{"formula": "SI2", "sg": "P42/mnm", "xc": "r2SCAN+D3(BJ)", "remark": "doubtful", "hole mass (harmonic mean over directions) [m_e]": 1.050}
{"formula": "monoclinic Ge2 Mg3 N6 Si1", "sg": "C2/m", "xc": "LDA", "remark": "doubtful", "hole mass (harmonic mean over directions) [m_e]": 1.048}
{"formula": "La2ScAlO6", "sg": "I4/m", "xc": "r²SCAN", "hole mass (harmonic mean over directions) [m_e]": 1.013}
{"formula": "triclinic ordered InSe0.25S0.75", "sg": "P1", "case": "(001)-plane biaxial strain: +1.5%, cell clamped out of plane", "xc": "r2SCAN+D4", "hole mass (harmonic mean over directions) [m_e]": 0.414}
{"formula": "trigonal Al1 As2 Ga2 P1", "sg": "P3m1", "xc": "r²SCAN", "hole mass (harmonic mean over directions) [m_e]": 0.184}
{"formula": "monoclinic ordered Sc0.6Ga0.4N", "sg": "C2/m", "case": "-2.25% equibiaxial strain in (001)", "xc": "WC", "hole mass (harmonic mean over directions) [m_e]": 0.469}
{"formula": "rhombohedral Al1 Ga1 In2 O6", "sg": "R3", "xc": "r2SCAN+D4", "hole mass (harmonic mean over directions) [m_e]": 1.886}
{"formula": "rhombohedral Hf1 O3 Sn1", "sg": "R-3", "case": "-1.5% equibiaxial strain in (0001)", "xc": "r2SCAN+rVV10", "hole mass (harmonic mean over directions) [m_e]": 0.505, "energy relative to the unstrained cell [meV/atom]": 5.579, "mean in-plane stress, positive in tension [GPa]": -3.425}
{"formula": "SnSiO4", "sg": "F-43m", "xc": "LDA", "remark": "doubtful", "hole mass (harmonic mean over directions) [m_e]": 2.146}
{"formula": "orthorhombic Al1 B6 N7", "sg": "Fmm2", "case": "pressure: 1 GPa", "xc": "r2SCAN+D3(BJ)", "hole mass (harmonic mean over directions) [m_e]": 1.138}
{"formula": "CdHg5Te6", "sg": "C2", "case": "+2% biaxial strain in the (001) plane", "xc": "GLLB-SC", "hole mass (harmonic mean over directions) [m_e]": 0.695}
{"formula": "CsRbSCl6", "sg": "P4/nmm", "xc": "GGA-PBEsol", "remark": "doubtful", "hole mass (harmonic mean over directions) [m_e]": 2.502}
{"formula": "orthorhombic Al1 N4 Sc1 Y2", "sg": "Cmmm", "xc": "vdW-DF-cx", "hole mass (harmonic mean over directions) [m_e]": 0.318}
{"formula": "Al2SeS", "sg": "P-6m2", "case": "on the lattice of Ga2SeS", "xc": "PBE+D3(BJ)", "hole mass (harmonic mean over directions) [m_e]": 0.460}
{"formula": "tetragonal N1 Ta1", "sg": "I4_1md", "xc": "GLLB-SC", "hole mass (harmonic mean over directions) [m_e]": 0.220}
{"formula": "monoclinic S1 Se1 Te2 Zn4", "sg": "C2", "case": "C2 ordered phase", "xc": "GGA-PBEsol", "hole mass (harmonic mean over directions) [m_e]": 0.270, "energy relative to the Amm2 order [meV/atom]": -2.152}